DFT results

r2SCAN+rVV10 run on shorted MFM stack of RuAl(110)/o-Hf0.5Zr0.5O2(001) (Pca21)/RuAl(110), 8 cation planes thick, ordered alloy, CsCl-type RuAl strained to fit the film, abrupt single-domain model, polarization counted from cubic fluorite, with 1/2 N added for each outermost cation at its top interface, polarized away from the top interface, at the interface that the polarization points away from (remark: not checked against measurements) finished: interfacial separation (outermost film cations to first electrode plane) = 2.83 Å, Δz_buckling (first electrode layer) = 0.63 Å, σ_Bader (electrode half next to the interface) = 9.87 e/nm², mean Bader charge q_Bader of the film's outermost N = -1.66 e, mean Bader charge q_Bader of the film's outermost O = -1.39 e, max. height of film N above the film's terminating cation layer = 1.75 Å
RPBE + harmonic transition-state theory on rescaled r2SCAN geometries and vibrations run on one nitrogen atom introduced into the amorphous TiSi structure, mean over cells, no tunneling (remark: not checked against measurements; mostly host atoms move at a saddle, so the prefactor is poor; for H in metallic glasses such barriers are mostly above the measured ones; a learned potential made the glass; may be off by several orders of magnitude) finished: log10 of the diffusion coefficient in m²/s at 25 °C = -43.0
HSE06 ΔSCF on r2SCAN+rVV10 geometries run on clean GaN(10-10), Cl atom (in Cl2HSi; bonded to Si, and to Ga of the surface) of reacted SiHCl3 (split into Cl2HSi (on Ga and N) and Cl (on Ga)), coverage 1.01 per nm² (remark: its lab check passed, but had no case like this; other products may be lower) finished: Cl 2p3/2 core-level binding energy (CLBE, from the surface's pre-adsorption vacuum level, aligned to one measured peak) = 205.27 eV
DD-PBE0 on HSE06 geometries run on monoclinic hafnium(IV) oxide [P21/c, #14], niobium-hydrogen pair (Nb_Hf–H_i), charge -1, spin 1/2, about C1 symmetry, nucleus: Hf with 7 O at 2.01 to 2.27 Å, 3.9 Å from the atom with the most spin (remark: hardly checked against measurements for such a metal; the isotropic part lacks core polarization) finished: ¹⁷⁷Hf isotropic hyperfine parameter a_iso = 5.94 MHz, ¹⁷⁷Hf anisotropic hyperfine parameter b (A∥ = a + 2b) = 0.38 MHz
r2SCAN run on monoclinic zirconium(IV) oxide [P21/c, #14], oxygen-site arsenic, on the O site with 3 Zr neighbours at a mean 2.09 Å, net spin 1 μB at charge +6 and 0 μB at charge +5, in a metastable form at charge +6 (remark: it has rearranged away from the named sites; one charge is never the lowest (negative U); an unsure charge correction; one charge would lose its carrier to a band; the host also self-traps holes; such energies were too low in their lab check) finished: vertical absorption energy for exciting a valence band electron to the defect at charge +6 = 0.49 eV
r2SCAN+rVV10 run on β-Si3N4(0001) with surface densities of 6.0 nm⁻² for NH2 and 6.0 nm⁻² for NH, band of the Si-N stretch of NH2 bonded to Si (mixed with the rock of NH2 bonded to Si; one mode per cell) at the reacting site after the step N-MoCl4* + NH3 → N-MoCl3(NH2)* + HCl (earlier: MoCl5 binds at N-H and loses Cl as HCl; one surface proton had also moved), 1.5 nm² cell (remark: the product may have lower forms) finished: average interatomic distance in the bonds that stretch = 1.700 Å, axial component of the bond's Cartesian interatomic force constant = 23.3 eV/Å², share of the assigned vibration in the band = 52 %
RPBE//rev-vdW-DF2 run on surface reaction CH3OH* → CH3O* + H* over Ru(10-15) at a chd coverage of 1.2 per nm², 1.69 nm² cell, chd: 1,3-cyclohexadiene (remark: the clean surface's cell may differ in width) finished: transition-state destabilisation relative to the clean surface, both energies referenced to the gas (positive = less stable) = 0.22 eV
r2SCAN with half a core hole run on amorphous In-Ga-Zn oxide (In:Ga:Zn = 2:1:3), O atom (of a hydroxyl; neighbours Zn at 2.10 Å (which has 4 O), In at 2.24 Å (6 O), In at 2.30 Å (6 O); H at 0.984 Å; 0.98 Å from the defect) at interstitial H (charge +1; as a hydroxyl; nearest metals Zn at 2.4 Å, Zn at 2.4 Å, In at 2.5 Å, In at 2.6 Å and In at 2.7 Å), 1 eV broadening, energy scale calibrated to ZnO's measured peak (remark: not checked against measurements; a learned potential made the glass) finished: X-ray absorption cross-section σ at O K-edge peak 1 of 2 = 0.89 Mb, oxygen K-edge photoabsorption cross section at peak 2 of 2 = 1.24 Mb
r2SCAN+rVV10 run on H-terminated Ge(100)-(2×1) (one H per dimer atom), band of the N-C stretch of CH3 bonded to N (mixed with the C-C stretch of CH3 bonded to C; rock of CH3 bonded to C; one mode per cell) at the reacting site after the step Ge-H* + Hf(NEtMe)4 → Ge-NEtMe* + HfH(NEtMe)3, 1.3 nm² cell (remark: the product may have lower forms) finished: harmonic frequency = 999 cm⁻¹, ω_harm (D in place of H) = 832 cm⁻¹
LAK on r2SCAN geometries run on a-Ga-Zn-O (cation ratio Ga:Zn = 1:1), O atom (bonded to 2 Ga and 1 Zn; 3.10 Å from the defect) at interstitial H (charge +1; as a hydroxyl; nearest metals Zn at 2.5 Å, Ga at 2.5 Å, Zn at 2.5 Å, Zn at 2.6 Å and Ga at 2.8 Å) (remark: such values missed their lab check; a learned potential made the glass; includes a lasting rearrangement of the glass; the sign means little, as η is near 1) finished: ¹⁷O C_Q = -4.29 MHz
HSE06-D3(BJ) on r2SCAN+rVV10 geometries run on a bilayer of PtSSe (Se-Pt-S from the bottom) on GaS in AbbA CaB stacking, sites lettered from the bottom, anions in capitals, strained to a common lattice (remark: not checked against measurements) finished: electrostatic potential offset between vacuum plateaus (top minus bottom) = -815.3 mV
r2SCAN run on 4H-carborundum [P63mc, #186], arsenic-titanium pair (As_Si–Ti_Si), in its lowest form at each charge (remark: the pair may not be bound; not checked against measurements) finished: ΔV_rel (q = +1, E_F = E_V) = 7.4 Å^3, relaxation volume for q = +1, E_F at the CBM = 7.8 Å^3, slope of defect formation energy vs. (001) biaxial tensile strain, charge state +1, Fermi level at VBM = -259 meV/%, rate of change of the formation energy with uniaxial-stress tensile strain along [100], q = +1, Fermi energy at the valence band edge, lowest value over orientations = -105 meV/%, maximum strain derivative of the defect formation energy over orientations, uniaxial tension along [100], charge state +1, Fermi level at the VBM = -103 meV/%
r2SCAN run on a Ga dangling bond (backed by three N) with added Cl near the interface of Si3N4 on the polar faces of Al0.25Ga0.75N, 0.6 Å into the Al0.25Ga0.75N from interface 1, the metal face, (0001), of Al0.25Ga0.75N against Si3N4 (remark: one site in one model; a metastable level in HSE06; the glass itself may hold the carrier; a lower structure may be missing; the passivant also bonds to other atoms; the carrier is trapped on other atoms nearby; the same calculation in HSE06 missed its lab check) finished: (+1/0) charge transition level above the VBM of Al0.25Ga0.75N = 0.51 eV
PBEsol run on α-cristobalite SiO2(101) slab bearing 4.9 single silanols (≡Si-OH) per square nanometer of surface, band of the O-H stretch of OH bonded to Zr (the highest in wavenumber of 3 such; one mode per cell) at the reacting site before the step Zr-O-H* + HfCl4 → Zr-O-HfCl3* + HCl (earlier: ZrCl4 binds at O-H and loses Cl as HCl, then H2O replaces the grafted group's Cl with OH, releasing HCl (three times)), 1.6 nm² cell (remark: such values missed their lab check in r2SCAN+rVV10) finished: harmonic frequency = 3819 cm⁻¹
LAK on r2SCAN geometries run on a-In-Ga-O (cation ratio In:Ga = 1:5), Ga atom (bonded to 5 O; 2.74 Å from the defect) at interstitial H (charge +1; as a hydroxyl; nearest metals Ga at 2.5 Å, In at 2.6 Å, Ga at 2.6 Å, Ga at 2.7 Å and In at 2.8 Å) (remark: such values missed their lab check; a learned potential made the glass) finished: ⁷¹Ga quadrupole coupling constant (C_Q) = 9.5 MHz
HSE06 on r2SCAN geometries run on amorphous 3:2:1 indium-gallium-zinc oxide, Zn atom (bonded to 5 O at 1.97 to 2.16 Å), defect-free, quenched sample 4 (remark: such values missed their lab check; a learned potential made the glass) finished: electric quadrupole interaction constant C_Q(⁶⁷Zn) = 8.6 MHz